Simulation summary

AuCuCs₂I₆ (I4/mmm, tetragonal) by DFT-HSE06 → lattice parameter along the a axis 8.387 angstrom, cell parameter along the c axis 12.30 angstrom, volumetric mass density 4.942 g/cm³, mean nearest-neighbour distance 2.909 angstrom
AuInSn2 (P4mm) by DFT-PBEsol → density of electronic states g(E) within roughly 0.2 eV on either side of the Fermi level 0.427 states/eV per atom, isotropic shear modulus μ (Hill approximation) 9.38 GPa, E_Hill 26.88 GPa, C11 74.02 GPa, C12 59.31 GPa, C13 62.73 GPa
SnMnLi₂Se₄ (I4̄, tetragonal), +1.5% biaxial strain in the (001) plane by DFT-HSE06 → lattice parameter along the a axis 6.059 angstrom, cell parameter along the c axis 11.34 angstrom, volumetric mass density 4.017 g/cm³, mean nearest-neighbour distance 2.555 angstrom, minimum distance from Mn to its nearest neighbors 2.561 angstrom, maximum first-shell Mn–neighbour separation r_max 2.561 angstrom; vs expt.: unstrained SnMnLi2Se4 (orthorhombic): density = 4.126 g/cm³ (X-ray density)
rock-salt RbCl (Fm-3m) by DD-RSH-CAM → calculated band-gap energy 8.7 eV; vs expt.: band gap = 8.3 eV
Ni₂BaP₂ (I4/mmm, tetragonal) by PBEsol+DMFT → largest long-lived d-shell local moment in the paramagnetic state 0.064 μB, largest instantaneous d-electron local moment 1.011 μB, quasiparticle mass enhancement factor m*/mb 1.185
ordered ZnS₀.₈Se₀.₂ (R3m, rhombohedral) by HSE03 → calculated min. direct gap 2.451 eV, harmonic average of the effective mass of holes over crystal directions 0.432 mₑ
SrC₂ (C2/m, monoclinic) by DFT-HSE06 → calculated min. direct gap 3.994 eV
AgTbTe₂ (P4̄2₁m, tetragonal) by DFT-HSE06 → calculated band-gap energy 1.6 eV
Al₂GaZnIn (I4mm, tetragonal) by PBEsol+D3 → cell volume per atom 18 Å³/atom
Al₃InP₂Sb₂ (P3m1, trigonal) by DFT-HSE06 → lowest zone-centre optic mode frequency (negative when imaginary) 45.15 cm-1
CuLuSe₂ (R3̄m, rhombohedral) by DFT-HSE06 → calculated min. direct gap 3.464 eV
Ti5NbN6 (P-3m1) by vdW-DF3-opt1 → cell volume per atom 10 Å³/atom